Calculated properties

## thermal ALD of Ir on Ir(111) using sequential pulses of Ir(Me-amd)(CO)$_2$, HI and H$_2$, doses: 10 Pa for 2 s then 100 Pa for 10 s then 100 Pa for 10 s, with 5 s purges, Me-amd: N,N'-dimethylacetamidinate
a mean-field microkinetic model on rev-vdW-DF2 (worse than guessing on published processes) results
remark: this model missed its lab check; the model has no sink for the precursor's carbon, so any that stays limits growth; no growth of Ir, with solid C favoured; that may be false, as this functional puts deposition too far uphill
net Ir growth per cycle (100 °C): 0.033 atoms/nm²

## mono-F-terminated Si(111), one F per top-layer Si, etch step (*Si)3Si• + SF4(g) → (*Si)3SiF + SF3(g) (the dangling bond taking F from SF4), A = 1.15 nm² per surface cell
r2SCAN+rVV10 results
length of the new Si-F bond in the product: 1.60 Å

## amorphous Ga-Zn mixed oxide with a molar Ga-to-Zn ratio of 2:1, Ga atom (with a share of the trapped electrons; neighbours O at 1.91, 1.92 and 1.94 Å; nearest metal Ga at 2.40 Å; 2.02 Å from the defect) at an O vacancy holding one H (charge -1; as H on metal; the missing O was bonded to 2 Ga and 1 Zn; nearest metals Ga at 1.3 Å, Ga at 2.0 Å, Zn at 2.1 Å, Ga at 3.1 Å and Ga at 3.3 Å)
LAK ΔSCF on r2SCAN geometries results
remark: not checked against measurements; a learned potential made the glass; metals trap two of the electrons, and in HSE06 such forms are almost never as stable as charge +1; without the cell's charged background, about 0.2 eV higher per unit of positive charge
core-level Ga 2p binding-energy shift (relative to its element's mean in the defect-free film): -0.18 eV

## clean Ru(0001), surface Ru atom (bonded to 9 Ru, and to O and Al of the adsorbate; level with the adsorbate-free surface's top heavy atom) beside intact adsorbed AlMe2(OiPr), at a coverage of 0.99/nm²
r2SCAN ΔSCF on r2SCAN+rVV10 geometries results
remark: its lab check passed, but had no case like this; at best metastable, as a reacted form is lower
core-level Ru 3d5/2 binding energy (from the Fermi level, calibrated to one measured line): 279.85 eV
core-level Ru 3d5/2 binding-energy shift (relative to the substrate's own line): -0.14 eV
initial-state part of the Ru 3d5/2 shift (relative to the substrate's own line): -0.11 eV
final-state (screening) part of the Ru 3d5/2 shift (relative to the substrate's own line): -0.03 eV